DFT results

CaMgSi2O6 with an amorphous structure, reaction Si-O + H2O → Si-OH + H-O of one molecule with one Si-O bond, at one 1.7 Å bond picked for a low transition state, with the attacked Si bonded to 5 O, and the leaving O to 2 Si at an angle of 126° to the bond; rev-vdW-DF2 on r2SCAN+rVV10 geometries (remark: barely checked against measurements; a learned potential made the glass; other bonds change too; probably about 0.2 eV too low, to judge by coupled cluster on molecules; the search is unsure in glasses with a metal); reaction barrier measured from the free molecule and the empty glass -0.12 eV
clean W(110), reaction SiH(NMe2)3 → SiH(NMe2)2* + NMe2* (SiH(NMe2)3 = tris(dimethylamino)silane) at a full inhibitor layer of (dimethylamino)trimethylsilane (bound by SiMe3(NMe2) → SiC5H14N* + ½ H2; 2.0 per nm²), 1.48 nm² cell; optB88-vdW//r2SCAN+rVV10 (remark: not checked against measurements; an unconfirmed saddle; other bonds change too; the inhibitors move aside, over an unknown barrier); TS energy relative to separated reactants 0.97 eV; activation barrier relative to the adsorbed state 1.84 eV; increase in TS energy caused by the inhibitor, relative to the uninhibited surface, each at its best site 2.59 eV
SiO2 with an amorphous structure, reaction Si-O + HF → Si-F + H-O of one molecule with one Si-O bond, at one 1.62 Å bond picked for a low transition state, with the attacked Si bonded to 4 O, and the leaving O to 2 Si at an angle of 128° to the bond; PBE0-D3(BJ) on r2SCAN+rVV10 geometries (remark: barely checked against measurements; a learned potential made the glass; probably about 0.2 eV too low, to judge by coupled cluster on molecules; the highest of 2 saddles); reaction barrier measured from the free molecule and the empty glass 0.59 eV; reaction barrier measured from the molecule's most stable state beside the bond 0.94 eV
amorphous Al2O3 surface bearing 7.2 OH groups per nm², reaction O-H* + InCp → O-In* + CpH (InCp = (cyclopentadienyl)indium), 1.11 nm² cell; ωB97M-V//r2SCAN+rVV10 (remark: r2SCAN+rVV10 missed its lab check on barriers; one patch of a glass that a learned potential made; the slab has a lower form); TS energy relative to separated reactants 0.05 eV
hydrogenated amorphous silicon carbonitride (a-SiCN:H, 21 at.% H, Si46N32C26H28 cell), reaction Si-N + HF → Si-F + H-N of one molecule with one Si-N bond, at one 1.79 Å bond picked for a low product, with the attacked Si bonded to 1 H and 3 N, and the leaving N to 3 Si at angles of 89° and 120° to the bond; r2SCAN on r2SCAN+rVV10 geometries (remark: barely checked against measurements; the glass is a bond-switching model; this glass's gap and easiest reactions may be those of defects; probably about 0.2 eV too low, to judge by coupled cluster on molecules; the highest of 2 saddles); reaction barrier measured from the free molecule and the empty glass 0.31 eV; reaction barrier measured from the molecule's most stable state beside the bond 0.82 eV
clean Mo(110), reaction [C6H5N]H* + Mo(NMe2)4 → [C6H5N]Mo(NMe2)3* + HNMe2 (Mo(NMe2)4 = tetrakis(dimethylamido)molybdenum) at a full inhibitor layer of aniline (bound by aniline → C6H6N* + ½ H2; 2.6 per nm²), less one molecule per cell,, 1.54 nm² cell; optB88-vdW//r2SCAN+rVV10 (remark: not checked against measurements; an unconfirmed saddle); TS energy relative to separated reactants -0.75 eV
NH2/NH-terminated amorphous Si3N4 (4.3 NH2/nm², 4.3 NH/nm²), reaction N-H* + SiCl4 → N-SiCl3* + HCl, 1.16 nm² cell; r2SCAN+rVV10 (remark: this method missed its lab check on barriers; its edge-sharing tetrahedra may be unusually reactive; one patch of a glass that a learned potential made; the slab has a lower form); TS energy relative to separated reactants -0.38 eV
clean Ru(0001), reaction RuCpEt(CO)2 → Ru(C5H5)Et(CO)* + CO* (RuCpEt(CO)2 = dicarbonyl(cyclopentadienyl)(ethyl)ruthenium) at a full inhibitor layer of butanethiol (bound by BuSH → C4H9S* + ½ H2; 5.7 per nm²), less one molecule per cell,, 1.57 nm² cell; rev-vdW-DF2//r2SCAN+rVV10 (remark: not checked against measurements; the inhibitors move aside, over an unknown barrier; the top may be a constrained point on the way into the layer); TS energy relative to separated reactants 1.18 eV; increase in TS energy caused by the inhibitor, relative to the uninhibited surface, each at its best site 3.83 eV
amorphous HfO2 surface bearing 6.7 OH groups per nm², reaction O-H* + Hf(NMe2)4 → O-Hf(NMe2)3* + HNMe2 (Hf(NMe2)4 = tetrakis(dimethylamido)hafnium) at a full inhibitor layer of trimethoxy(propyl)silane (bound by Si(nPr)(OMe)3 + H* → SiC5H13O2* + CH4O; 2.5 per nm²), 1.19 nm² cell; optB88-vdW//r2SCAN+rVV10 (remark: not checked against measurements; an unconfirmed saddle; one patch of a glass that a learned potential made); TS energy relative to separated reactants 1.68 eV; activation barrier relative to the adsorbed state 2.59 eV; increase in TS energy caused by the inhibitor, relative to the uninhibited surface, each at its best site 3.69 eV
Si(100)-(2×1), with one H on each dimer atom, reaction Si-H* + MoCl5 → Si-MoCl4* + HCl at a full inhibitor layer of butylphosphonic acid (bound by BuPO3H2 + H* → PC4H10O3* + H2; 5.1 per nm²), less one molecule per cell,, 1.18 nm² cell; optB88-vdW//r2SCAN+rVV10 (remark: not checked against measurements; a higher saddle may lie on the way; an unconfirmed saddle); TS energy relative to separated reactants 2.27 eV; activation barrier relative to the adsorbed state 3.16 eV; increase in TS energy caused by the inhibitor, relative to the uninhibited surface, each at its best site 2.33 eV
bare TiN(100) slab, reaction MoOCl4 → MoOCl3* + Cl* at a full inhibitor layer of bis(dimethylamino)dimethylsilane (bound by SiMe2(NMe2)2 → SiC4H12N* + C2H6N*; 1.1 per nm²), 1.78 nm² cell; r2SCAN+rVV10 (remark: not checked against measurements); TS energy relative to separated reactants -4.87 eV; activation barrier relative to the adsorbed state 0.96 eV; increase in TS energy caused by the inhibitor, relative to the uninhibited surface, each at its best site 0.59 eV; reaction energy from the separated reactants to the adsorbed products -4.91 eV
bare Cu(111), reaction [C5H9O2]* + Hf(NMe2)4 → NMe2* + [C5H9O2]Hf(NMe2)3* (Hf(NMe2)4 = tetrakis(dimethylamido)hafnium) at a full inhibitor layer of pivalic acid (bound by tBuCOOH → C5H9O2* + ½ H2; 3.4 per nm²), 1.48 nm² cell; optB88-vdW//r2SCAN+rVV10 (remark: not checked against measurements; from a constrained structure, not a true saddle); TS energy relative to separated reactants 1.42 eV; activation barrier relative to the adsorbed state 2.22 eV
Si40O40N18C10H14 model of amorphous SiOCN with 11 at.% hydrogen, reaction Si-N + NH3 → Si-NH2 + H-N of one molecule with one Si-N bond, at one 1.77 Å bond picked as typical, with the attacked Si bonded to 1 O and 3 N, and the leaving N to 3 Si at angles of 119° and 122° to the bond; r2SCAN on r2SCAN+rVV10 geometries (remark: barely checked against measurements; the glass is a bond-switching model; probably about 0.2 eV too low, to judge by coupled cluster on molecules; the highest of 2 saddles); reaction barrier measured from the free molecule and the empty glass 2.87 eV; reaction barrier measured from the molecule's most stable state beside the bond 3.14 eV
m-ZrO2(-111) hydroxylated with 4.5 bridging OH nm⁻², reaction [C5H7O2]* + Ru(tmm)(CO)3 → [C5H7O2]Ru(tmm)(CO)2* + CO (Ru(tmm)(CO)3 = tricarbonyl(trimethylenemethane)ruthenium) at a full inhibitor layer of acetylacetone (enol) (bound by Hacac + OH* → C5H7O2* + H2O; 3.0 per nm²), 1.33 nm² cell; optB88-vdW//r2SCAN+rVV10 (remark: not checked against measurements; from a constrained structure, not a true saddle); TS energy relative to separated reactants 4.39 eV; activation barrier relative to the adsorbed state 5.01 eV
hydrogenated amorphous silicon carbonitride (SiCN:H) with 39% H (modelled as Si36N22C28H54), reaction Si-C + H2S → Si-SH + H-C of one molecule with one Si-C bond, mean over 3 typical bonds; PBE0-D3(BJ) on r2SCAN+rVV10 geometries (remark: barely checked against measurements; the glass is a bond-switching model; probably about 0.2 eV too low, to judge by coupled cluster on molecules; many such bonds gave no path); reaction barrier measured from the free molecule and the empty glass 2.49 eV; reaction barrier measured from the molecule's most stable state beside the bond 2.16 eV
bare Co(0001), reaction Ru(tmm)(CO)3 → Ru(tmm)(CO)2* + CO* (Ru(tmm)(CO)3 = tricarbonyl(trimethylenemethane)ruthenium) at a full inhibitor layer of (dimethylamino)trimethylsilane (bound by SiMe3(NMe2) → SiC5H14N* + ½ H2; 2.0 per nm²), 1.47 nm² cell; r2SCAN+rVV10 (remark: not checked against measurements; the inhibitors move aside, over an unknown barrier; the top may be a constrained point on the way into the layer); TS energy relative to separated reactants -0.23 eV; increase in TS energy caused by the inhibitor, relative to the uninhibited surface, each at its best site 2.45 eV
borosilicate glass with four B to 15 Si (modelled as Si30B8O72), reaction B-O + NH3 → B-NH2 + H-O of one molecule with one B-O bond, at one 1.36 Å bond picked for a low transition state, with the attacked B bonded to 3 O, and the leaving O to 1 B and 1 Si at an angle of 141° to the bond; rev-vdW-DF2 on r2SCAN+rVV10 geometries (remark: barely checked against measurements; the glass is a bond-switching model; probably about 0.2 eV too low, to judge by coupled cluster on molecules); reaction barrier measured from the free molecule and the empty glass 0.34 eV; reaction barrier measured from the molecule's most stable state beside the bond 1.32 eV
amorphous Ta2O5 with 4.7 OH per nm², reaction O-H* + MoO2Cl2 → O-MoO2Cl* + HCl at a full inhibitor layer of butylphosphonic acid (bound by BuPO3H2 + OH* → PC4H10O3* + H2O; 4.7 per nm²), less one molecule per cell,, 1.27 nm² cell; HSE06-D3(BJ)//r2SCAN+rVV10 (remark: not checked against measurements; one patch of a glass that a learned potential made; the reference layer relaxed to a lower form; the slab has a lower form); TS energy relative to separated reactants 0.66 eV; activation barrier relative to the adsorbed state 1.95 eV; increase in TS energy caused by the inhibitor, relative to the uninhibited surface, each at its best site 2.03 eV; reaction energy from the separated reactants to the adsorbed products -0.28 eV; reaction energy between isolated reactants and isolated products -0.07 eV